## gaseous BHI, name: hydridoiodoboron
ωB97M-V without VV10//ωB97X-D3(BJ) results
dipole moment: 0.50 D

## gaseous Al(CH3O)Cl2
ωB97X-D3(BJ) results
dipole moment: 1.83 D